beta-Ga2O3 (C2/m), defect pair of a tin-for-gallium substitution and a lithium-for-gallium substitution (Sn_Ga–Li_Ga), charge +1, spin 1, on the Ga site with 4 O at a mean 1.84 Å and the Ga site with 6 O at a mean 2.00 Å, about Cs symmetry, nucleus: Ga with 6 O at 1.93 to 2.07 Å, 2.01 Å from the atom with the most spin, mean of 2 alike by DD-PBE0 on HSE06 geometries (remark: the isotropic part lacks core polarization) → A_iso(⁶⁹Ga) -28.7 MHz, Ga-69 dipolar hyperfine constant A_dip (A∥ = A_iso + 2A_dip) -0.30 MHz
AlN (P63mc), C substituting for N at a mixed (a+c) threading dislocation, 1/3⟨11-23⟩(1-100) slip system, dislocation line along [0001], lowest-energy core configuration found, 1 defect per 10.0 Å of dislocation length by HSE06 on r²SCAN geometries (remark: the same calculation in r2SCAN missed its lab check in Si; may not be converged with the cell's size) → E_b to the dislocation (q = -1, E_b > 0 attractive) 1.09 eV, E_b to the dislocation (q = +1, E_b > 0 attractive) 3.64 eV, E_b to the dislocation (q = 0, E_b > 0 attractive) 1.94 eV